PET-OMat-S (machine-learned potential) run on rhombohedral Bi (R-3m), -1% biaxial strain in the (0001) plane (remark: without LO-TO splitting) finished: highest Γ-point phonon frequency = 95 1/cm; vs experimental value: unstrained Bi (rhombohedral, R-3m): highest zone-centre phonon = 90 cm⁻¹ (single crystal, 300 K, Raman scattering)
DFT-PBEsol run on gamma-Nb4N3 (I4/mmm) finished: electronic density of states near the Fermi level (within about 0.2 eV) = 0.384 states/eV per atom
rev-vdW-DF2 run on VMoS₄ (P6̄m2, hexagonal), +2% biaxial strain in the (0001) plane finished: out-of-plane strain normal to (0001) = -0.762 %
DFT-PBEsol run on Ni₃Pt₃Fe₂ (P4mm, tetragonal), +1.5% biaxial strain in the (001) plane finished: electronic density of states near the Fermi level (within about 0.2 eV) = 0.941 states/eV per atom, spin polarisation near the Fermi level = -53.80 %, largest on-site spin moment = 3.051 μB, strain energy Es = 4.781 meV/atom, direction-averaged in-plane stress σip (positive for tension) = 3.940 GPa
DFT-PBE run on Ni₃CoHf₂Si₄ (C222, orthorhombic), -2.25% biaxial strain in the (100) plane, other dimensions held finished: magnetization M = 0.08 μB per atom
DFT-PBEsol run on Ni₃PdFe₂Mn₂ (P4mm, tetragonal), +0.75% uniaxial strain along [001] finished: magnetization M = 1.84 μB per atom
PET-OMAD-S (machine-learned potential) run on cubic cesium antimonide, +1.6% biaxial strain in the (110) plane finished: mean atomic volume = 46.7 Å³/atom
Stillinger-Weber (force field) run on ordered CdS₀.₁Se₀.₉ (Cm, monoclinic) finished: Hill shear modulus = 32.12 GPa, Young's modulus (Voigt–Reuss–Hill average) = 80.47 GPa
DFT-PBEsol run on yttrium niobate (P2/c, monoclinic), -2% biaxial strain in the (010) plane finished: largest Y–ligand distance in the first coordination shell = 2.447 Å, out-of-plane strain normal to (010) = 1.941 %
DFT-PBE run on Al₂InScO₆ (R3, rhombohedral) finished: calculated min. direct gap = 3.417 eV
DFT (LDA) run on Pt₄SSe₃Te₄ (P3m1, trigonal) finished: calculated band gap Eg = 0.00 eV
DFT-PBEsol run on rhombohedral BTO, +4.5% biaxial strain in the (0001) plane finished: out-of-plane strain normal to (0001) = -1.037 %